PBEsol run on Hg2SnGeAs3P (P1) finished: Hg2SnGeAs4–Hg2SnGeP4 mixing energy (I-4 endmembers as reference) = 1.777 meV atom⁻¹
PBEsol run on SrIrPdGa2 (P4/nmm), (100) surface, 6.5 Å film finished: surface energy per unit area = 1.1 J/m2
r2SCAN run on TaMoW2B2 (Cmmm) finished: volume = 13 Å³ per atom
r2SCAN+rVV10 run on CaRu2GeAs (I4mm), (100) surface, 4.2 Å film finished: average DOS within approximately ±0.2 eV of the Fermi level = 0.928 states/eV per atom
HISS run on tetragonal TaNb5Ir2 (P-4m2), Hf-for-Nb substitution (HfNb) (site 2 of 2), site fraction 1/20 finished: average DOS within approximately ±0.4 eV of the Fermi level = 0.379 states/eV per atom
PBEsol run on monoclinic Cd5S2Se3(100) slab (C2), film thickness 18.9 Å finished: surface energy per unit area = 0.7 J/m2
PET-OMat-S (machine-learned potential) run on tetragonal Sc2CoAl4Ge2 (I4/mmm) finished: enthalpy of formation = -0.6 eV atom⁻¹
r2SCAN run on tetragonal Ta3W2Ru (P4/mmm) finished: enthalpy of formation = -0.3 eV atom⁻¹
optB88-vdW run on trigonal Hf2Zr2Se5Te3 (P3m1) finished: average DOS within approximately ±0.4 eV of the Fermi level = 0.246 states/eV per atom
r2SCAN+SOC run on trigonal Sr3Si5 (P31m), neutral Si-site vacancy (VSi) (8-fold site), Si-rich case, periodic cell with 48 atoms finished: ΔEf = 0.7 eV
MS2 run on orthorhombic CsAuS(010) slab (Cmcm), film thickness 8.4 Å finished: ionization potential = 4.0 eV
PBEsol run on monoclinic trivanadium tetrasulfide (C2/m) finished: enthalpy of formation = -1.1 eV atom⁻¹
LDA run on hexagonal SrTa4O11 (P6322) (remark: doubtful: it includes the strain energy of another functional's geometry) finished: enthalpy of formation = -3.4 eV atom⁻¹
PBEsol run on Ni6In2C (P4/mmm), neutral Ni vacancy (13-fold site), 36-atom cell, from the pure elements finished: ΔEf = 1.2 eV
WC run on tetragonal Cu2SiSe4(101) slab (I-42m), film thickness 9.5 Å finished: vacuum work function = 5.5 eV
LDA run on tetragonal MoNiCu2(110) slab (P4mm), film thickness 7.3 Å finished: average DOS within approximately ±0.2 eV of the Fermi level = 0.708 states/eV per atom
PBEsol run on Ti5TaCo6, (010) film, about 12 Å thick ({110} on the underlying cubic axes), with Ni for the outermost Co finished: calculated band gap = 0.0 eV
HSE06 run on triclinic Y6Ge2SbSe3 (P-1), S-for-Se substitution (SSe) (site 2 of 2), site fraction 1/12 finished: average DOS within approximately ±0.4 eV of the Fermi level = 0.187 states/eV per atom
PET-OMat-S (machine-learned potential) run on orthorhombic IrNiGe2 (Pmc21) (remark: without LO-TO splitting) finished: maximum zone-center phonon frequency (no LO-TO splitting) = 260 cm⁻¹
HSE12s run on orthorhombic La4Au3Pb (Pmm2) finished: average DOS within approximately ±0.4 eV of the Fermi level = 0.818 states/eV per atom
HSE06 run on hexagonal InGaS3 (P61), Cd-for-In substitution (CdIn), site fraction 1/6 (remark: doubtful: it includes the strain energy of another functional's geometry) finished: energy of substitution = 1.7 eV
r2SCAN+D3(BJ) run on monoclinic FrCuCl3 (C2/c) finished: highest spin moment of any atom = 0.582 μB
r2SCAN run on orthorhombic NbRuP (Pnma) finished: volume = 14 Å³ per atom
PET-OMat-S (machine-learned potential) run on rhombohedral CsK4CuBi2 (R-3m) finished: enthalpy of formation = -0.3 eV atom⁻¹
PBEsol run on orthorhombic TaNb2W2Si10 (Fmmm) finished: volume = 14 Å³ per atom
HISS run on rhombohedral Sc4Rh2AuCu (R-3m) finished: calculated band gap = 0.0 eV
LDA run on trigonal TiNb2Mo6 (P-31m) finished: average DOS within approximately ±0.4 eV of the Fermi level = 0.725 states/eV per atom
LDA run on hexagonal Na3P (P63/mmc), (10-10) surface, 4.3 Å film finished: CBM depth below vacuum = 2.4 eV
HSE12s run on Hf2TaC2N (P3m1), (11-20) surface, 6.4 Å film finished: calculated band gap = 0.0 eV
r2SCAN run on Ba2MgAs2 (Cmc21), (100) surface, 4.5 Å film finished: surface energy per unit area = 0.6 J/m2
PBEsol run on monoclinic calcium nitride (C2/m), C-for-N substitution (CN) (site 2 of 3), site fraction 1/12 finished: calculated ε(lowest unoccupied) − ε(highest occupied) = 0.285 eV
r2SCAN-L run on tetragonal Ni4Cu5 (I4/mmm) finished: magnetization M = 0.1 Bohr magnetons per atom